First-principles data

We ran GFN1-xTB (tight binding) on moissanite-6H (silicon carbide) (started as P63mc) and found that its energy relative to the R3m structure is -658.3 meV/atom.